crystal; case; theory; remark; result
4H-SiC; Cl-Mg pair (Cl_{C}–Mg_{Si}), 4H phase, charge state +1, on the C site coordinated by 4 Si at 1.89 Å and the Si site coordinated by 4 C at 1.89 to 1.90 Å; r2SCAN; -; "Q_Si (Bader, single atom at r = 3.8 Å from the defect centre) 2.73 e; Q_C (Bader, single atom at r = 4.0 Å from the defect centre) -2.73 e; 2-atom average of the C net atomic charge (Bader) at 4.1 Å from the defect center -2.74 e"
bare Si0.5Ge0.5(100), with buckled dimers (p(2×2)); "Si atom (in Cl3Si; bonded to 3 Cl, and to Ge of the surface) of reacted SiCl4 (split into Cl3Si (on Ge) and Cl (on Si)), coverage 0.82 per nm²"; r2SCAN on r2SCAN+rVV10 geometries; "one random arrangement of the alloy; other products may be lower"; "ground-state partial charge on Si from Bader analysis 2.18 e; QTAIM charge of Si in the presence of the core hole, including the hole's charge 1.54 e; adsorbate Bader electron gain in the core-hole state (overstates charge transfer) 0.66"
bare Si(111), with adatoms and rest atoms (2×2); Si atom (bonded to 3 C and N) of intact adsorbed SiMe3(NMe2), coverage 0.65 per nm²; r2SCAN on r2SCAN+rVV10 geometries; the real surface's full reconstruction is left out; "ground-state partial charge on Si from Bader analysis 2.83 e; QTAIM charge of Si in the presence of the core hole, including the hole's charge 1.97 e; adsorbate Bader electron gain in the core-hole state (overstates charge transfer) 0.14"